Within ωB97M-V/C-PCM//B3LYP-D4, aqueous Hf–N bond scission via acid hydrolysis with H3O⁺ in a Hf(OH)3-NH2 cluster representing the oxidized surface of hafnium nitride (reactants plus 3 explicit H2O, etchant conc. 1 M, hydrolysis route) (remark: this method missed its lab check; the metal has fewer neighbors than in many solids, so may react far more easily than its film; the metal may hold too few waters; ωB97M-V's barriers on metals are below measured ones) is found to have a Gibbs free energy of activation ΔG‡ at 25 °C for the greatest climb from the reactants or any previously reached minimum of 49.3 kJ mol⁻¹ and a common logarithm of the transition-state theory (TST) rate per bond per second in 1 molar etchant at 25 °C of 4.2.
Within HISS, gallium on the hafnium site near the interface of a-HfO2 on a-InGaZnO4 (1.7 Å from interface 2 in a-HfO2, coordinated by 6 O) (remark: one site in one model; a metastable level in HSE06; the same calculation in HSE06 missed its lab check) is found to have a 0/-1 CTL referenced to the VBM of amorphous InGaZnO4 of 1.98 eV.
Within PBEsol on r2SCAN geometries, a neutral Al vacancy in OsAl (space group Pm-3m) (rich limits set by the pure elements or spontaneous vacancies, ignoring other compounds) (remark: not checked against measurements; the vacancy reconstructs) is found to have an Os-rich formation energy of 2.31 eV and an Al-rich formation energy of 3.01 eV.
Br hopping between interstitial positions in NiSi (space group Pnma) (in its stable configuration Br displaces Si and occupies its site, at the highest-energy transition state for 3D diffusion, Br coordinated by 3 Ni and 3 Si, host Si off its regular sites) was studied in r²SCAN, where its net Bader charge of bromine equals -0.63 e and its QTAIM atomic basin volume of Br equals 17.5 Å3.
The removal of one surface atom as WO2Cl2(g) on initially bare monoclinic WO3(001), after replacing 2.8 O per nm² by 2 Cl each (1.08 nm² cell) was studied in HSE06//r2SCAN+rVV10 (remark: not checked against measurements; an upper bound), where its minimum removal energy over the sites sampled, any ligands coming from the surface equals 1.92 eV.
the bimolecular oxidative-addition reaction between RhCl(CO)2(g) and H2S(g) producing RhH(SH)Cl(CO)2(g) was studied in ωB97X-D3(BJ), where its singlet TS entropy relative to isolated reactants (T = 298 K, p = 1 bar) equals -157.9 J/(mol K) and its ΔZPVE from the separated reactants to the singlet TS equals 3.7 kJ mol⁻¹.
A Ga atom (bonded to 4 O; 3.26 Å from the defect) at interstitial H (charge +1; as a hydroxyl; nearest metals Ga at 2.4 Å, Zn at 2.6 Å, Zn at 2.6 Å, Ga at 2.8 Å and Zn at 3.1 Å) in amorphous In-Ga-Zn oxide (In:Ga:Zn = 1:3:6) was studied in r²SCAN (remark: such values missed their lab check; a learned potential made the glass), where its NQCC C_Q for Ga-71 equals 13.2 MHz and its electric-field-gradient (EFG) asymmetry η equals 0.73.
Within r2SCAN+rVV10, the reaction SbH3(g) → SbH2* + H* (dissociative adsorption; SbH2 goes to the Ge atom and H to the Sn atom) at neighbouring atoms of two dimers in one row (bare Ge and bare Sn) on clean Ge(001)-2×1 (2.56 nm² cell) (remark: this method missed its lab check on barriers; a barrierless path may exist) is found to have an energy barrier measured from the adsorbed state of 0.42 eV, a ΔE‡ measured from the infinitely separated reactants of -0.38 eV and a reverse barrier of 0.95 eV.
Within DD-RSH-CAM, the As_N defect in Al7BN8 (space group Cm) (ordered alloy, Wyckoff position 2a, neighbors: 1 B + 3 Al, mean distance 1.83 Å) is found to have a (0/+2) transition level above the valence band of 2.03 eV and a (0/+2) transition level below the conduction band of 3.87 eV.
Within LAK on r2SCAN geometries, an O atom (bonded to 3 Ga; 3.01 Å from the defect) at interstitial H (charge +1; as a hydroxyl; nearest metals Ga at 2.4 Å, Ga at 2.4 Å, Ga at 2.4 Å, Ga at 2.5 Å and Ga at 2.9 Å) in amorphous GaZnO_x (Ga/Zn = 5/1) (remark: such values missed their lab check; a learned potential made the glass) is found to have a ¹⁷O quadrupole coupling C_Q (eQV_zz/h) of 5.22 MHz.
A Zn atom (bonded to 4 O; 3.18 Å from the defect) at interstitial H (charge -1; as a hydroxyl; nearest metals Zn at 2.5 Å, Zn at 2.6 Å, Zn at 2.7 Å, In at 2.9 Å and Zn at 3.2 Å) in amorphous InZnO_x (In/Zn = 1/1) was studied in r²SCAN (remark: such values missed their lab check; a learned potential made the glass; it may ionize in a larger cell; metals trap two of the electrons, and in HSE06 such forms are almost never as stable as charge +1), where its zinc-67 quadrupolar coupling C_Q equals 19.8 MHz and its electric-field-gradient (EFG) asymmetry η equals 0.48.
The (V_N–C_B) defect complex in h-BN (space group P6_3/mmc) (Cs-symmetric defect with net charge +1, using measured cell parameters) was studied in PBEsol, where its mean separation of the defect's carbon atom from 2 neighbouring nitrogen atoms equals 1.339 Å.
Within transition-state theory on HSE06-D3(BJ)//r2SCAN+rVV10, the reaction H* + H* → H2(g) (recombinative desorption) at two top atoms that face each other across a trough (In-H and N-H) on otherwise uncovered (10-10) surface of InN (slab model with a 1.61 nm² lateral cell) (remark: r2SCAN+rVV10 missed its lab check on barriers) is found to have a log10 k (k in s⁻¹) at 400 °C of 1.3, a log10 k (k in s⁻¹) at 550 °C of 3.5 and a log10 k (k in s⁻¹) at 700 °C of 4.9.
The (Mg_Hf–La_Hf) defect complex in HfZrO4 (space group Pc) (polar o-phase, (001) planes stacked Hf/Zr/Hf/Zr, q = -1) was studied in r²SCAN (remark: such values missed their lab check), where its initial-state O 1s core-level binding energy shift relative to the pristine crystal for an atom 4.2 Å from the defect center equals -0.26 eV.
Within DD-r2SCAN + one-dimensional multiphonon theory with HSE06 coupling, Mg on Si's site next to Ti on Si's site in 4H-SiC (space group P63mc) (on the hexagonal site of Si and the quasi-cubic site of Si, net spin 3 μB at charge +1 and 2 μB at charge 0) (remark: the spin is unsure; the pair isn't bound at some charges; such values missed their lab check badly, and real capture can be far faster) is found to have a hole capture cross section by direct multiphonon emission at 300 K for the defect in charge state 0 of 3.3e-16 cm².
An ordered monolayer of the thiol C10H5F17S (R-SH → RS* + H*, R = 1H,1H,2H,2H-perfluorodecyl, H* on a surface anion) on bare tetragonal SrTiO3(001), SrO-ended (3.3 molecules per nm², 1 per cell) was studied in rev-vdW-DF2 (remark: this kind of calculation missed its lab check), where its ML thickness (top atom of uncoated substrate to top atom of film, leaving out H) equals 14.6 Å.
(La, Li) co-doped rutile TiO2 (2 Ti-site La and 2 interstitial Li in 8 f.u.) (lowest-energy arrangement identified, unstressed, P1, a ≤ b in the ideal rutile setting, single-domain constant-strain response at 0 K) was studied in r2SCAN+rVV10 with PBEsol's Born charges and ε∞ (remark: this method missed its lab check; the rutile cell is partly reconstructed; another form of the cell is lower in this method; undoped rutile TiO2 comes out much too soft), where its a-axis large-signal dielectric constant κ for a ±1 MV/cm field swing equals 23.2, its polarization change ΔP along a under 1 MV/cm applied in the dielectrically stiffer sense equals 1.96 μC/cm², its energy storage density at 1 MV/cm along the a axis, in the stiffer sense equals 0.98 J/cm³, its induced polarization P_ind (1 MV/cm, E ∥ a, softer sense) equals 1.97 μC/cm² and its energy-storage density W at E = 1 MV/cm (E ∥ a, softer sense) equals 0.98 J/cm³.
gaseous Si(CF3)Cl (name: chloro(trifluoromethyl)silicon) was studied in binary-encounter-Bethe (BEB) theory on G0W0 levels//ωB97X-D3(BJ) (remark: not checked against measurements), where its electron ionization (EI) cross-section peak energy equals 88 eV.
An ordered monolayer of the thiol C2H6S (R-SH → RS* + ½ H2, R = ethyl) on pristine RuAl(110) (3.19 molecules per square nanometre, with 2 in the computational cell) was studied in rev-vdW-DF2 (remark: this kind of calculation missed its lab check; r2SCAN+rVV10's magnetism here may be an artefact; such changes were mostly too negative), where its change in work function after coating (Δφ) equals -1.07 eV.
The band of the antisymmetric C-H stretch of CH2 bonded to C and Zn (mixed with the antisymmetric C-H stretch of CH3 bonded to C; one mode per cell) at the reacting site after the step ZnEt2 → ZnEt* + Et* on bare Ru(0001) (1.0 nm² cell) was studied in PBEsol (remark: such values missed their lab check in r2SCAN+rVV10; the product may have lower forms), where its band position (harmonic approximation) equals 3015 cm^-1.
The (N_i–Si_Ga) defect complex in wurtzite GaN (charge +1, Cs symmetry, local vibrational mode: the 3rd highest of 11, mainly a stretch of N-Si) was studied in HSE06 at r2SCAN's lattice, where its harmonic wavenumber ν̃ equals 838 cm^-1.
gaseous Fe(acac)3 (name: tris(acetylacetonato)iron) was studied in binary-encounter-Bethe (BEB) theory on Hartree-Fock orbitals with an ωB97M-V threshold (remark: not checked against measurements; its ionization threshold is unsure), where its electron-impact ionisation rate coefficient for Maxwellian electrons at kT = 2 eV equals 1.4e-15 m³/s, its electron-impact ionisation rate coefficient for Maxwellian electrons at kT = 3 eV equals 9e-15 m³/s, its electron-impact ionisation rate coefficient for Maxwellian electrons at kT = 5 eV equals 5.3e-14 m³/s and its electron-impact ionisation rate coefficient for Maxwellian electrons at kT = 10 eV equals 2.8e-13 m³/s.
The Au_Zr defect in monoclinic ZrO2 (space group P2_1/c) (charge -2, spin 1/2, about C1 symmetry, nucleus: O with 2 Zr at 1.98 to 2.12 Å and 1 Au at 2.06 Å, 2.06 Å from the atom with the most spin) was studied in PBEsol on HSE06 geometries, where its isotropic part of the ¹⁷O hyperfine tensor equals -52.9 MHz, its ¹⁷O anisotropic HFCC A_aniso (A∥ = A_iso + 2A_aniso) equals -13.9 MHz, its ¹⁷O quadrupole coupling constant equals -4.30 MHz and its ∫(ρ↑ − ρ↓) dV over the atom's Voronoi cell equals 0.092 electrons.
Pd in place of one Si atom in the top plane of the Si-terminated CoSi2(111) surface was studied in r2SCAN+rVV10 on rescaled rev-vdW-DF2 geometries (remark: the same calculation in rev-vdW-DF2 missed its lab check on pure metals; the thin clean slab is slightly more stable with its upper planes slid), where its substitution energy of Pd for Si relative to bulk Pd and bulk Si equals 1.17 eV and its segregation energy relative to the equivalent site 6.1 Å below the surface (negative if this site is favored) equals 0.13 eV.